Calculated properties

We ran DFT-HSE06 on LaTaO₄ (P4/nbm, No. 125) and found that its calculated band gap is 5.92 eV. When Hf2ZnIn (P4/mmm) is calculated with rev-vdW-DF2, the calculated band gap is 0.00 eV. We ran PBE0 on ScBiO₃ (Cc, No. 9) (+1.5% equibiaxial strain in (001)) and found that its calculated band gap is 4.76 eV. We ran DFT (LDA) on BeZnTe2 (Pmn21) and found that its calculated band gap is 1.84 eV.